{"compound": "W3Mo5N8", "space_group": "P-3m1", "system": "-2% equibiaxial strain in (0001)", "method": "DFT-r2SCAN", "atomic volume [Å^3/atom]": 9.8}
{"compound": "HfWC2", "space_group": "R-3m", "method": "MACE-MPA-0 (machine-learned potential)", "atomic volume [Å^3/atom]": 11.2}
{"compound": "NbW3S8", "space_group": "Pmm2", "system": "under an applied pressure of 8 GPa", "method": "r2SCAN+D3(BJ)", "atomic volume [Å^3/atom]": 16.4}
{"compound": "Co3NiSi8", "space_group": "Cmmm", "system": "uniaxially strained by +2% along [100]", "method": "GFN1-xTB (tight binding)", "atomic volume [Å^3/atom]": 14.0}